{"compound": "S-vacancy defect in a free-standing WS2 monolayer (2H, tensile strain εxx = εyy = 2%)", "method": "HSE06", "remark": "such sites, shapes and spins missed their lab check", "total spin magnetization for charge state 0 [Bohr magnetons]": 0.0, "total spin magnetization for charge state -1 [Bohr magnetons]": 1}
{"compound": "V_O–N complex near the a-HfO2/a-In2O3 interface", "system": "1.3 Å into the amorphous In2O3 from interface 1", "method": "HSE06", "remark": "one site in one model", "total spin magnetic moment (q = +1) [Bohr magnetons]": 0.00, "shortest bond length of the N atom, to O, charge state +1 [Å]": 1.53, "net atomic charge on the N atom from IAO population analysis, charge state +1 [e]": -0.60}
{"compound": "an O vacancy with added NH near the interface of amorphous Al2O3 on amorphous InGa3Zn2O8", "system": "0.3 Å into the amorphous InGa3Zn2O8 from interface 1", "method": "HSE06", "remark": "one site in one model", "total spin magnetic moment (q = 0) [Bohr magnetons]": 0.00}
{"compound": "N interstitial within a freestanding 2H-MoS2 monolayer", "method": "HSE06", "remark": "the same atoms are lower as another defect; such sites, shapes and spins missed their lab check", "total spin magnetization for charge state +1 [Bohr magnetons]": 0.0, "shortest N–Mo bond length, charge state +1 [Å]": 1.98, "QB(N) at q = +1 [e]": -0.91, "total spin magnetization for charge state 0 [Bohr magnetons]": 1, "shortest N–S bond length, charge state 0 [Å]": 1.58, "QB(N) at q = 0 [e]": -1.42}
{"compound": "Sn_Ga with added F near the a-Al2O3/a-InGaZnO4 interface", "system": "0.6 Å into the amorphous InGaZnO4 from interface 1", "method": "HSE06", "remark": "one site in one model", "total spin magnetic moment (q = +1) [Bohr magnetons]": 1, "Hirshfeld spin population of the most spin-polarized atom, O, charge state +1 [Bohr magnetons]": 0.83}
{"compound": "an O vacancy with added S near the interface of amorphous SiO2 on amorphous InGaZnO4 (model 2)", "system": "1.7 Å into the amorphous SiO2 from interface 1", "method": "HSE06", "remark": "one site in one model", "total spin magnetic moment (q = +2) [Bohr magnetons]": 0.00, "shortest bond length of the S atom, to O, charge state +2 [Å]": 1.635, "net atomic charge on the S atom from IAO population analysis, charge state +2 [e]": 0.35}
{"compound": "Si dangling bond (backed by two C and one N) with added H near the interface of nitrided SiO2 on 4H-SiC(11-20)", "system": "0.7 Å into the 4H-SiC from interface 1", "method": "HSE06", "remark": "one site in one model", "total spin magnetic moment (q = 0) [Bohr magnetons]": 0.00}
{"compound": "V_Si near the Si4O5N2/Si(001) interface", "system": "0.6 Å into the Si from interface 2, at a site bonded to 2 O + 2 Si", "method": "HSE06", "remark": "one site in one model; the defect moves or rebonds away from this site", "total spin magnetic moment (q = -2) [Bohr magnetons]": 0.00, "shortest distance between neighboring atoms across the vacancy, O-Si, charge state -2 [Å]": 1.64}